First-principles data

Task: estimate the rVV10 result for the neutral v_O defect (site 1 of 3) in vanadium oxide V3O7 in Pmmn (40-atom supercell, O-rich conditions).
Answer: formation energy 2.86 eV

Task: estimate the PET-OMat-S+D3(BJ) (machine-learned potential) result for a neutral Sb-on-In antisite (site 2 of 3) in In5Al2Sb7 in P1 (42-atom cell, from the pure elements).
Answer: formation energy 1.29 eV

Task: estimate the DFT-PBEsol result for the neutral O_i defect in Ta-Ir compound Ta7Ir in Pm-3 (32-atom supercell, Ir-rich conditions).
Answer: formation energy -2.25 eV

Q: What does vdW-DF3-opt1 give for the neutral V_Ba defect (next to 7 Ba and 1 Sr) in Ba-Sr-Ca compound Ba8Sr2Ca in P-1 (33-atom cell, chemical potentials of the pure elements) (remark: doubtful: it includes the strain energy of another functional's geometry)?
A: The formation energy is 1.02 eV.

Q: What does DFT-HSE06 give for a neutral Cu vacancy in IrCu2Al4 in Cmmm (28-atom cell, from the pure elements) (remark: doubtful: it includes the strain energy of another functional's geometry)?
A: The formation energy is 0.86 eV.

Q: What does HSE06+D3(BJ) give for the neutral V_Pt defect (site 1 of 2) in tantalum platinum selenide TaPt3Se8 in P-3m1 (36-atom cell, chemical potentials of the pure elements) (remark: doubtful: it includes the strain energy of another functional's geometry)?
A: The formation energy is 4.77 eV.

Q: What does DFT-PBEsol give for the neutral V_Zn defect in zinc chromium aluminum selenide Zn2Cr3AlSe8 in R-3m (28-atom cell, chemical potentials of the pure elements)?
A: The formation energy is 1.83 eV.

Task: estimate the DFT-HSE06 result for a neutral As-on-P antisite (next to 4 B) in AlB2P2As in P21 (48-atom cell, from the pure elements) (remark: doubtful: it includes the strain energy of another functional's geometry).
Answer: formation energy 0.31 eV

Q: What does vdW-DF-C09 give for the neutral Ni_Au defect in Ni-Au-Cu-Sn compound Ni3Au2CuSn6 in P-31m (36-atom cell, chemical potentials of the pure elements) (remark: doubtful: it includes the strain energy of another functional's geometry)?
A: The formation energy is -0.06 eV.

Q: What does DFT-PBEsol give for a neutral F vacancy (next to 6 F and 3 Y) in YF3 in P-3c1 (24-atom cell, F-rich)?
A: The formation energy is 6.18 eV.

Q: What does DFT-r2SCAN give for a neutral V-on-Mn antisite in TiV2Mn in Immm (36-atom cell, from the pure elements)?
A: The formation energy is 0.65 eV.

Q: What does DFT-HSE06 give for the neutral Zn_Mg defect (4-fold site) in Mg2Zn4S5Te in P3 (36-atom cell, chemical potentials of the pure elements) (remark: doubtful: it includes the strain energy of another functional's geometry)?
A: The formation energy is 1.24 eV.

Q: What does DFT-PBEsol give for the neutral v_O defect (next to 5 Mg and 1 V) in magnesium vanadium zinc oxide Mg6VZnO8 in P4/mmm (32-atom cell, chemical potentials of the pure elements)?
A: The formation energy is 6.30 eV.

Q: What does DFT (LDA) give for the neutral As_Mn defect in lithium manganese arsenide LiMnAs in P4/nmm (24-atom cell, chemical potentials of the pure elements) (remark: doubtful: it includes the strain energy of another functional's geometry)?
A: The formation energy is 1.24 eV.

Q: What does DFT-HSE06 give for the neutral V_Nb defect (site 1 of 2) in Ti-Nb-W-Al compound TiNb2WAl12 in Cmm2 (48-atom cell, chemical potentials of the pure elements) (remark: doubtful: it includes the strain energy of another functional's geometry)?
A: The formation energy is 2.97 eV.

Q: What does r2SCAN+SOC give for the neutral Sb_Sn defect in scandium tin antimonide Sc5Sn2Sb in I4/mcm (32-atom cell, chemical potentials of the pure elements) (remark: doubtful: it includes the strain energy of another functional's geometry)?
A: The formation energy is -0.56 eV.

Task: estimate the MACE-MPA-0 (machine-learned potential) result for the neutral V_Pd defect (next to 6 Ga and 3 U) in U-Pd-Ga compound UPdGa in P31m (27-atom cell, chemical potentials of the pure elements).
Answer: formation energy 2.23 eV

Task: estimate the DFT-r2SCAN result for the neutral V_Te defect in ordered MoS0.5SeTe0.5 in R3m (24-atom cell, chemical potentials of the pure elements) (remark: doubtful: it includes the strain energy of another functional's geometry).
Answer: formation energy 1.77 eV

Q: What does r2SCAN+D3(BJ)-ATM give for the neutral V_Cd defect (next to 4 Se) in MgCd5S2Se4 in R3 (24-atom cell, chemical potentials of the pure elements)?
A: The formation energy is 4.02 eV.

Q: What does DFT-HSE06 give for a neutral Sr vacancy in Sr2LuNbO6 in P21/c (40-atom cell, from the pure elements) (remark: doubtful: it includes the strain energy of another functional's geometry)?
A: The formation energy is 10.05 eV.

Task: estimate the DFT-PBEsol result for the neutral He_i defect in Fe-Pd-Zn compound FePd6Zn5 in C2/m (24-atom cell, chemical potentials of the pure elements).
Answer: formation energy 3.89 eV

Task: estimate the vdW-DF2 result for the neutral Mg_Al defect in Mg2Al2Se3Te2 in P-3m1 (63-atom cell, chemical potentials of the pure elements) (remark: doubtful: it includes the strain energy of another functional's geometry).
Answer: formation energy 0.32 eV

Task: estimate the DFT-r2SCAN result for a neutral Ag vacancy (site 2 of 3) in PdAu4Ag5 in P4/mmm (40-atom cell, from the pure elements).
Answer: formation energy 1.13 eV

Q: What does DFT-r2SCAN give for the neutral V_Ni defect (next to 2 Pt and 6 Sn) in Pt-Ni-Sn compound Pt2Ni3Sn4 in P3m1 (36-atom cell, chemical potentials of the pure elements)?
A: The formation energy is 0.87 eV.